Simulation summary

[r²SCAN] CdZnSeTe (R3m), silver substituting for zinc, sublattice concentration 1/7: energy of substitution = 1.69 eV
[GGA-PBE] LiZnN (F-43m), cadmium substituting for lithium, sublattice concentration 1/16: energy of substitution = 3.95 eV
[rev-vdW-DF2] GeSb2Se2Te2 (R3m), bismuth substituting for tellurium (next to 3 Sb), sublattice concentration 1/8: energy of substitution = 0.31 eV
[PBE+D3(BJ)] Al3AsSb2 (P3m1), germanium substituting for antimony (site 3 of 4), sublattice concentration 1/12 (remark: doubtful: it includes the strain energy of another functional's geometry): energy of substitution = 0.60 eV
[SCAN] 6R-CaSi2 (R-3m), cadmium substituting for calcium, sublattice concentration 1/8 (remark: doubtful: it includes the strain energy of another functional's geometry): energy of substitution = 2.27 eV
[PET-MAD-S 1.6 (machine-learned potential)] Ru2GeSi (P4/mmm), gallium substituting for germanium, sublattice concentration 1/8: energy of substitution = -0.73 eV
[PET-OMat-S+D3(BJ) (machine-learned potential)] In2GaAlP4 (P3m1), germanium substituting for aluminum, sublattice concentration 1/4: energy of substitution = 1.43 eV
[GGA-PBEsol] ThSiS (I4/mmm), Al substituting for Si, 1 in 10 (remark: doubtful): energy of substitution = 0.71 eV
[r²SCAN] MgZn2Te3 (P3m1), selenium substituting for tellurium (next to 4 Zn), sublattice concentration 1/12 (remark: doubtful: it includes the strain energy of another functional's geometry): energy of substitution = -0.32 eV
[revTPSS] marcasite-type OsAs2, antimony substituting for arsenic, sublattice concentration 1/16 (remark: doubtful: it includes the strain energy of another functional's geometry): energy of substitution = 0.55 eV
[optB88-vdW] kesterite Cu2ZnSnSe4 (I-4), aluminum substituting for tin, sublattice concentration 1/4 (remark: doubtful: it includes the strain energy of another functional's geometry): energy of substitution = -1.38 eV
[SevenNet-l3i5 (machine-learned potential)] Ba2HfZrO6 (P4/mmm), Cl substituting for O (next to 2 Hf), 1 in 18: energy of substitution = 3.49 eV
[WC] GeSi5N8 (Pm), oxygen substituting for nitrogen (site 6 of 8), sublattice concentration 1/16 (remark: doubtful: it includes the strain energy of another functional's geometry): energy of substitution = 0.82 eV
[PET-OMat-S (machine-learned potential)] α-quartz SiO2, boron substituting for silicon, sublattice concentration 1/9: energy of substitution = 4.05 eV
[r²SCAN] NaSn2 (C2/m), germanium substituting for tin (site 2 of 5), sublattice concentration 1/16 (remark: doubtful: it includes the strain energy of another functional's geometry): energy of substitution = 0.26 eV
[GGA-PBE] cubic perovskite BaRuO3, lead substituting for barium, sublattice concentration 1/7 (remark: doubtful: it includes the strain energy of another functional's geometry): energy of substitution = 4.49 eV
[GGA-PBEsol] ZnIn2S4 (I41/amd), Cu substituting for Zn, 1 in 4: energy of substitution = 1.52 eV
[GGA-PBEsol] Ag2GaAlO4 (P-3m1), silicon substituting for aluminum, sublattice concentration 1/4 (remark: doubtful: it includes the strain energy of another functional's geometry): energy of substitution = 1.88 eV
[GGA-PBEsol] TaSi3C2Ge2 (Cm), Sb substituting for Si (site 1 of 3), 1 in 9: energy of substitution = 2.15 eV
[r²SCAN] ZnTe (F-43m), Sb substituting for Te, 1 in 16 (remark: doubtful: it includes the strain energy of another functional's geometry): energy of substitution = 1.65 eV
[PET-OMat-S+D3(BJ) (machine-learned potential)] Sb4Se3Te3 (Pm), arsenic substituting for tellurium (site 1 of 3), sublattice concentration 1/12: energy of substitution = 0.65 eV
[GGA-PBE] Pd6Au3In2Bi (Fmmm), cadmium substituting for gold (next to 4 Bi and 8 Pd), sublattice concentration 1/6 (remark: doubtful: it includes the strain energy of another functional's geometry): energy of substitution = -0.34 eV
[GGA-PBE] Cd2HgS2Se (P3m1), indium substituting for mercury, sublattice concentration 1/4 (remark: doubtful): energy of substitution = -0.48 eV
[GGA-PBEsol] MgCd3S4 (R3m), copper substituting for magnesium, sublattice concentration 1/4: energy of substitution = 3.28 eV
[MACE-MPA-0 (machine-learned potential)] Al4P3Sb (R3m), Ge substituting for Al (site 4 of 4), 1 in 16: energy of substitution = 1.72 eV
[GGA-PBE] InGaP2 (P3m1), Pb substituting for In (site 1 of 2), 1 in 8 (remark: doubtful: it includes the strain energy of another functional's geometry): energy of substitution = 1.44 eV
[PET-OMat-S+D3(BJ) (machine-learned potential)] thortveitite (Sc2Si2O7) (C2/m), Ga substituting for Si, 1 in 6: energy of substitution = 5.05 eV
[PET-OMat-S (machine-learned potential)] cotunnite-type BaH2, calcium substituting for barium, sublattice concentration 1/8: energy of substitution = 0.16 eV
[WC] CaHF (F-43m), barium substituting for calcium, sublattice concentration 1/8: energy of substitution = 0.77 eV
[PET-OMat-S (machine-learned potential)] Mg4H7F (Amm2), silver substituting for magnesium (site 1 of 3), sublattice concentration 1/8: energy of substitution = 3.16 eV
[GGA-PBE] c-Si, substitutional aluminum dopant, sublattice concentration 1/54 (remark: doubtful): energy of substitution = 0.92 eV
[MACE-MPA-0 (machine-learned potential)] Al (I4/mmm), substitutional silver dopant, sublattice concentration 1/36: energy of substitution = 0.08 eV